Computed values

Ba2InBiP (P21/m) was studied in r²SCAN+rVV10, where its interband ε2 averaged over 800–2500 nm equals 5.0.